1. Sn3WO8 (space group Immm): DFT-PBE (remark: doubtful: the cell and its end members may not have kept one structure) mixing enthalpy with respect to P42/mnm SnO₂ and P42/mnm WO₂ 40.00 meV atom⁻¹